monoclinic Zr₆C₂O₃N (C2/m) / DFT (r2SCAN) / average Bader charge of Zr: 1.85 e / average Bader charge of C: -2.27 e / average Bader charge of O: -1.53 e / average Bader charge of N: -1.99 e
triclinic AuPm₃O₆ (P1̄) / DFT (r2SCAN) / E(VB) − E(VB−1): 0.15 eV
Rb2Pa2O5F2 (I4/mmm) / DFT (r2SCAN) / m_e*: 15.00 m_0
monoclinic CuNi (C2/m) / DFT (r2SCAN) / average Bader charge of Ni: -0.04 e / average Bader charge of Cu: 0.04 e
tetragonal Pd₁₄FeNb (P4/mmm) / DFT (r2SCAN) / Nb atomic magnetic moment μ(Nb): -0.12 Bohr magnetons / Fe atomic magnetic moment μ(Fe): 3.59 Bohr magnetons
Tl3Ce2YSe6 (C2/m) / r2SCAN+rVV10 / Y–Se nearest-neighbor distance: 2.88 Å / Ce–Se nearest-neighbor distance: 2.97 Å / Tl–Se nearest-neighbor distance: 3.29 Å
C10H10N4O2S2 (P-1) / r2SCAN+rVV10 / E(VB) − E(VB−1): 0.23 eV
triclinic Fe₁₀OF₁₉ (P1) / r2SCAN+U / E_VBM − E_VBM(opposite spin): 0.00 eV / width of the fully spin-polarized energy window above the CBM: 1.60 eV
orthorhombic Zn₉Pd₂Zr₃ (Immm) / DFT (r2SCAN) / calculated band gap: 0.0 eV
trigonal Sn₃TiBa₄Si₁₂O₃₆ (P312) / DFT (r2SCAN) / calculated band gap: 3.9 eV
triclinic NH₄Sb(PO₄)F·H₂O (P1̄) / r2SCAN+rVV10 shifted to the HSE06 gap / refractive index at 589 nm for light polarized nearly perpendicular to the ab plane: 1.63 / index of refraction at 589 nm along a principal axis tilted 39° from a: 1.73 / refractive index at 589 nm in a direction 39° from the b axis: 1.73
tetragonal AgCu₃Sr₂As₄ (P4̄m2) / DFT (r2SCAN) / spectral reflectance R(λ) at 450 nm: 36 % / spectral reflectance R(λ) at 550 nm: 32 % / spectral reflectance R(λ) at 633 nm: 33 % / spectral reflectance R(λ) at 650 nm: 36 %